Simulation summary

Q: What does HISS give for Cs2U2O6BrCl in Pm (remark: doubtful: it includes the strain energy of another functional's geometry)?
A: The excess enthalpy over a mechanical mixture of P21/m CsUO3Cl and P21/m CsUO3Br is 0.788 meV per atom.